Crystal, Symmetry, Theory, Remark, Alloy formation enthalpy from the P-4m2 parent compounds La2TiZnAs2O2 and La2TiZnBi2O2 [meV per atom]
La4Ti2Zn2Bi3AsO4, Fmm2, r²SCAN, doubtful: the cell and its end members may not have kept one structure, 8.041